LDA run on GeBi2Te4 (R-3m, no. 166), -1% equibiaxial strain in (10-10) finished: calculated smallest direct gap = 0.516 eV [expt.: unstrained GeBi2Te4 (R-3m): band gap = 0.18 eV]